According to r2SCAN with HSE06 band edges, substitutional lanthanum on the aluminum site in Al3 As4 In1 (P-43m, #215) (an ordered alloy, with the pure elements as reservoirs) (remark: not converged with the cell's size; not checked against measurements) has a ΔH_f (E_F = E_VBM + E_g/2) of -0.06 eV and an equilibrium charge state for a mid-gap Fermi level of 0.00 e. At the r2SCAN+rVV10 with HSE06 band edges level, substitutional nickel on the arsenic site in monoclinic As2Se3 (on the 4e site with 3 Se neighbours at a mean 2.42 Å, in the growth that favours it most, with chemical potentials relative to the elements of -0.76 eV for Ni and -0.11 eV for As) (remark: not checked against measurements) shows a ΔH_f (E_F = E_VBM + E_g/2) of 1.27 eV. At the r2SCAN+rVV10 with HSE06 band edges level, an interstitial silver atom in 2H-MoSe2 (with the pure elements as reservoirs) (remark: a lower state may be missing; not checked against measurements) shows a ΔH_f (E_F = E_VBM + E_g/2) of 1.83 eV and an equilibrium charge state for a mid-gap Fermi level of 1 e. According to rev-vdW-DF2 with HSE06 band edges, substitutional iridium on the molybdenum site in 3R-MoS2 (R3m, #160) (with the pure elements as reservoirs) (remark: not checked against measurements) has a ΔH_f (E_F = E_VBM + E_g/2) of 4.29 eV and an equilibrium charge state for a mid-gap Fermi level of 0.00 e. According to rev-vdW-DF2 with HSE06 band edges, an interstitial magnesium atom in Al1 Ga3 P4 (P-43m, #215) (an ordered alloy, with the pure elements as reservoirs) (remark: a lower state may be missing; not checked against measurements) has a ΔH_f (E_F = E_VBM + E_g/2) of 1.70 eV and an equilibrium charge state for a mid-gap Fermi level of 2 e. At the r2SCAN with HSE06 band edges level, Rh on Mg's site in MgZn3Se4 (P-43m) (an ordered alloy, with the pure elements as reservoirs) (remark: not checked against measurements) shows a ΔH_f (E_F = E_VBM + E_g/2) of 3.58 eV and an equilibrium charge state for a mid-gap Fermi level of 0.00 e. At the r2SCAN with HSE06 band edges level, an interstitial palladium atom in Hf1 O4 Si1 (I41/amd, #141) (with the pure elements as reservoirs) (remark: a lower state may be missing; not checked against measurements) shows a ΔH_f (E_F = E_VBM + E_g/2) of 5.58 eV and an equilibrium charge state for a mid-gap Fermi level of 0.00 e. According to r2SCAN with HSE06 band edges, substitutional iron on the zirconium site in Hf1 O4 Zr1 (P-1, #2) (an ordered alloy, with the pure elements as reservoirs) (remark: not checked against measurements) has a ΔH_f (E_F = E_VBM + E_g/2) of 7.12 eV and an equilibrium charge state for a mid-gap Fermi level of -1 e. At the rev-vdW-DF2 with HSE06 band edges level, substitutional germanium on the aluminum site in Al1 Ga1 Sb2 (P-4m2, #115) (an ordered alloy, with the pure elements as reservoirs) (remark: not checked against measurements) shows a ΔH_f (E_F = E_VBM + E_g/2) of 0.86 eV and an equilibrium charge state for a mid-gap Fermi level of 1 e. According to HSE06 hybrid DFT, substitutional nickel on the indium site in Al3 In1 P4 (P-43m, #215) (an ordered alloy, with the pure elements as reservoirs) (remark: a hybrid suits this metal reservoir poorly; not checked against measurements) has a ΔH_f (E_F = E_VBM + E_g/2) of 0.97 eV, an equilibrium charge state for a mid-gap Fermi level of -1 e, a defect formation energy at the valence band maximum (q = 0) of 1.58 eV, a defect formation energy at the valence band maximum (q = -1) of 2.17 eV and a defect formation energy at the valence band maximum (q = -2) of 4.34 eV. According to r2SCAN with HSE06 band edges, substitutional silicon on the sulfur site in cubic ZnS (with the pure elements as reservoirs) (remark: not checked against measurements) has a ΔH_f (E_F = E_VBM + E_g/2) of 4.87 eV and an equilibrium charge state for a mid-gap Fermi level of 0.00 e. At the rev-vdW-DF2 with HSE06 band edges level, an interstitial oxygen atom in 2H-MoTe2 (P63/mmc, #194) (with the pure elements as reservoirs) (remark: a lower state may be missing; not checked against measurements) shows a ΔH_f (E_F = E_VBM + E_g/2) of -0.92 eV and an equilibrium charge state for a mid-gap Fermi level of 0.00 e.